| crystal | case | theory | remark | ¹¹⁵In quadrupole coupling C_Q (eQV_zz/h) [MHz] | ηQ |
|---|---|---|---|---|---|
| am-InGaZnO4 | In atom (bonded to 4 O and 1 H; to 5 O without the defect; 2.00 Å from the defect) at an O vacancy holding one H (charge +1; as H on metal; the missing O was bonded to 3 In and 1 Zn; nearest metals Zn at 1.8 Å, In at 2.1 Å, In at 2.4 Å, In at 2.5 Å and Ga at 3.6 Å) | r2SCAN | such values missed their lab check, which had only other elements; a learned potential made the glass; the sign means little, as η is near 1 | -250 | 0.96 |